{"compound": "an O vacancy in amorphous InGaZnO4 of low density (4.75 g/cm³)", "system": "168-atom sample no. 7, Fermi level at the conduction band minimum, against ½O2", "method": "HISS", "remark": "a learned potential made the glass; not checked against measurements", "E_form (q = +2, most stable site) [eV]": 4.01, "E_form (q = 0, most stable site) [eV]": 3.01}
{"compound": "vacant O site in amorphous In2O3", "system": "180-atom supercell, sample 5, E_F at the CBM, referenced to ½O2", "method": "HISS", "remark": "a learned potential made the glass; not checked against measurements", "E_form (q = +2, most stable site) [eV]": 1.53, "E_form (q = 0, most stable site) [eV]": 2.54}
{"compound": "an O vacancy in amorphous In-Ga oxide (In:Ga = 1:1)", "system": "mean over samples, Fermi level at the conduction band minimum, against ½O2", "method": "HSE06 (relaxed in HSE06)", "remark": "a learned potential made the glass; not checked against measurements", "E_form (q = +2, most stable site) [eV]": 2.00, "E_form (q = 0, most stable site) [eV]": 2.41}
{"compound": "oxygen vacancy in amorphous In–Zn–O (In:Zn = 1:5)", "system": "150-atom supercell, sample 1, E_F at the CBM, referenced to ½O2", "method": "DFT-HSE06", "remark": "a learned potential made the glass; not checked against measurements; corrected for the glass's own relaxation", "E_form (q = +2, most stable site) [eV]": 1.82}
{"compound": "oxygen vacancy in amorphous In–Zn–O (In:Zn = 1:2)", "system": "averaged over samples, E_F at the CBM, relative to ½O2", "method": "DFT-HSE06", "remark": "a learned potential made the glass; not checked against measurements", "E_form (q = +2, most stable site) [eV]": 1.61, "E_form (q = 0, most stable site) [eV]": 2.41}
{"compound": "vacant O site in amorphous Ga2O3", "system": "180-atom supercell, sample 4, E_F at the CBM, referenced to ½O2", "method": "DFT-r2SCAN", "remark": "a learned potential made the glass; not checked against measurements", "E_form (q = 0, most stable site) [eV]": 3.04}
{"compound": "oxygen vacancy in 1:2:1 amorphous In-Ga-Zn oxide (In:Ga:Zn cation ratio)", "system": "averaged over samples, E_F at the CBM, relative to ½O2", "method": "HISS", "remark": "a learned potential made the glass; not checked against measurements", "E_form (q = +2, most stable site) [eV]": 3.32, "E_form (q = 0, most stable site) [eV]": 2.86}
{"compound": "H_i defect in amorphous In-Zn oxide, cation ratio In:Zn = 1:1", "system": "162-atom supercell, sample 2, E_F at the CBM, referenced to ½H2", "method": "HSE06 (relaxed in HSE06)", "remark": "a learned potential made the glass; not checked against measurements", "E_form (q = +1, most stable site) [eV]": -1.32, "formation energy of the charge -1 defect at its most stable site, with only hydrides counted in the -1 state [eV]": 0.83}
{"compound": "H_i defect in amorphous Ga-Zn oxide, cation ratio Ga:Zn = 1:2", "system": "156-atom supercell, sample 6, E_F at the CBM, referenced to ½H2", "method": "HSE06 (relaxed in HSE06)", "remark": "a learned potential made the glass; not checked against measurements; includes a lasting rearrangement of the glass", "lowest formation energy over all sites for a hydroxyl next to two trapped electrons at charge -1 [eV]": 0.00}
{"compound": "H_i defect in amorphous In-Ga-Zn oxide, cation ratio In:Ga:Zn = 2:2:1", "system": "168-atom supercell, sample 3, E_F at the CBM, referenced to ½H2", "method": "HSE06 (relaxed in HSE06)", "remark": "a learned potential made the glass; not checked against measurements; includes a lasting rearrangement of the glass", "lowest formation energy over all sites for a hydroxyl next to two trapped electrons at charge -1 [eV]": -0.21}
{"compound": "interstitial H in amorphous In-Ga-Zn oxide (In:Ga:Zn = 2:3:1)", "system": "174-atom sample no. 7, Fermi level at the conduction band minimum, against ½H2", "method": "HSE06 (relaxed in HSE06)", "remark": "a learned potential made the glass; not checked against measurements", "E_form (q = +1, most stable site) [eV]": -1.03, "formation energy of the charge -1 defect at its most stable site, with only hydrides counted in the -1 state [eV]": 0.43, "lowest formation energy over all sites for a hydroxyl next to two trapped electrons at charge -1 [eV]": 0.26}
{"compound": "H_i defect in amorphous In-Ga-Zn oxide, cation ratio In:Ga:Zn = 10:1:1", "system": "177-atom supercell, sample 5, E_F at the CBM, referenced to ½H2", "method": "DFT-r2SCAN", "remark": "a learned potential made the glass; not checked against measurements; includes a lasting rearrangement of the glass", "lowest formation energy over all sites for a hydroxyl next to two trapped electrons at charge -1 [eV]": 0.50}
{"compound": "oxygen vacancy in 3:1:1 amorphous In-Ga-Zn oxide (In:Ga:Zn cation ratio)", "system": "168-atom supercell, sample 2, E_F at the CBM, referenced to ½O2", "method": "HSE06 (relaxed in HSE06)", "remark": "a learned potential made the glass; not checked against measurements", "E_form (q = +2, most stable site) [eV]": 0.98, "E_form (q = 0, most stable site) [eV]": 2.59}
{"compound": "H_i defect in amorphous In-Ga-Zn oxide, cation ratio In:Ga:Zn = 4:1:1", "system": "174-atom supercell, sample 6, E_F at the CBM, referenced to ½H2", "method": "DD-PBE0", "remark": "a learned potential made the glass; not checked against measurements; includes a lasting rearrangement of the glass", "lowest formation energy over all sites for a hydroxyl next to two trapped electrons at charge -1 [eV]": -0.94}
{"compound": "H_i defect in amorphous In-Ga-Zn oxide, cation ratio In:Ga:Zn = 1:3:6", "system": "averaged over samples, E_F at the CBM, relative to ½H2", "method": "HISS", "remark": "a learned potential made the glass; not checked against measurements", "E_form (q = +1, most stable site) [eV]": -0.52, "formation energy of the charge -1 defect at its most stable site, with only hydrides counted in the -1 state [eV]": -0.24}
{"compound": "oxygen vacancy in amorphous In–Ga–O (In:Ga = 2:1)", "system": "averaged over samples, E_F at the CBM, relative to ½O2", "method": "DD-PBE0", "remark": "a learned potential made the glass; not checked against measurements", "E_form (q = +2, most stable site) [eV]": 2.00, "E_form (q = 0, most stable site) [eV]": 2.37}